First-principles data

At the DFT (PBEsol) level, germanium replacing gallium in Al2GaNP2 (space group P3m1) (1/4 substitution) shows a lattice parameter a of 3.670 Å, a lattice constant c of 8.922 Å, a doped-site bond distance d_avg, averaged over the 4 nearest neighbours of 2.206 Å and a change in cell volume per atom of 0.928 %.

According to DFT (PBEsol), ordered Mg0.5Zn0.5O (space group Ima2) has a lattice parameter a of 6.445 Å, a b-axis lattice constant of 6.427 Å and a lattice constant c of 9.158 Å.